rev-vdW-DF2 gives the band of the bend of OH bonded to Si (mixed with the Si-O stretch of OH bonded to Si; the higher in wavenumber of 2 such; one mode per cell) at the reacting site before the step O-HfCl3* + N2H4 → O-HfCl2(NHNH2)* + HCl (earlier: HfCl4 binds at O-H and loses Cl as HCl) on hydroxylated α-cristobalite SiO2(101) (single silanols, 4.9 OH/nm²) (in-plane cell area of 1.6 nm²) (remark: such values missed their lab check in r2SCAN+rVV10) a harmonic normal-mode frequency of 895 cm⁻¹.